Task: estimate the r2SCAN result for As₂CaN₄ (Cc).
Answer: formation energy per atom -0.13 eV per atom

Q: What does LDA give for AgNa2YCl6 (R3)?
A: The formation energy per atom is -1.90 eV per atom.

Q: What does r²SCAN+SOC give for Mg₂S₄Si (I4̄2m)?
A: The formation energy per atom is -1.30 eV per atom.

Q: What does PET-MAD-S 1.6 (machine-learned potential) give for Ag₂Br₃ClCsTl (P1)?
A: The formation energy per atom is -1.09 eV per atom.

Task: estimate the PBEsol+D3(BJ) result for BiGaInN (Pm) (remark: doubtful: it includes the strain energy of another functional's geometry).
Answer: formation energy per atom 0.03 eV per atom

Q: What does N12 give for Ge₂S₂Te (Cc)?
A: The formation energy per atom is -0.16 eV per atom.

Task: estimate the r2SCAN result for CaCdAl8O14 (C2).
Answer: formation energy per atom -3.13 eV per atom

Task: estimate the WC result for CuTl3Sb2Te2 (P-4m2) (remark: doubtful: it includes the strain energy of another functional's geometry).
Answer: formation energy per atom 0.05 eV per atom

Q: What does LDA give for Cd5MgSe4Te2 (P3m1) (remark: doubtful: it includes the strain energy of another functional's geometry)?
A: The formation energy per atom is -0.56 eV per atom.

Task: estimate the PBEsol result for Ca₃KSr₂ (P4/mmm).
Answer: formation energy per atom 0.07 eV per atom

Task: estimate the vdW-DF2 result for CaK₂S₄Zr (P2/m).
Answer: formation energy per atom -2.03 eV per atom

Q: What does mBEEF give for YHfNO2 (I212121)?
A: The formation energy per atom is -3.10 eV per atom.

Q: What does PBEsol give for Mg₂NY (R3̄m)?
A: The formation energy per atom is -0.34 eV per atom.

Task: estimate the BEEF-vdW result for Y2Sc2Ge2N (I4/mmm).
Answer: formation energy per atom -1.17 eV per atom

Q: What does LAK give for Br₄FeNa₂ (Cmmm) (remark: doubtful: it includes the strain energy of another functional's geometry)?
A: The formation energy per atom is -1.46 eV per atom.

Q: What does HSE06 give for Ca₄SSe₇Sn₂ (Pm)?
A: The formation energy per atom is -1.40 eV per atom.

Q: What does PBEsol give for AsGe₂Ni₄SbY₂ (Amm2)?
A: The formation energy per atom is -0.75 eV per atom.

Q: What does PBEsol give for Au2Cu (I4/mcm)?
A: The formation energy per atom is 0.05 eV per atom.

Task: estimate the PBEsol result for ordered Mg₀.₅Cd₀.₅Se (I4₁/amd).
Answer: formation energy per atom -0.86 eV per atom

Q: What does OFR2 give for AgLaMgNa (F4̄3m)?
A: The formation energy per atom is 0.02 eV per atom.

Q: What does HSE06 give for NSnTi₂ (R3̄m)?
A: The formation energy per atom is -1.09 eV per atom.

Task: estimate the r²SCAN+rVV10 result for CdMgS₅Zn₃ (R3m).
Answer: formation energy per atom -1.10 eV per atom

Task: estimate the PBEsol result for Mn₃Pb (Pm3̄m) (remark: not the ground state).
Answer: formation energy per atom 0.52 eV per atom

Task: estimate the r²SCAN+SOC result for HfN₃TiW (I4mm).
Answer: formation energy per atom -1.23 eV per atom